Simulation summary

According to HSE06 on r2SCAN geometries, a Zn atom (bonded to 3 O and 1 H; to 4 O without the defect; 1.83 Å from the defect) at interstitial H (charge -1; as H on metal; nearest metals Ga at 1.7 Å, Zn at 1.8 Å, Zn at 2.1 Å, Zn at 3.3 Å and Ga at 3.7 Å) in low-density amorphous InGaZnO$_{4}$ (5.53 g/cm³) (remark: such values missed their lab check; a learned potential made the glass; usually not the lowest form at this charge; includes a lasting rearrangement of the glass) has a nuclear quadrupole coupling constant C_Q of ⁶⁷Zn of 30.9 MHz.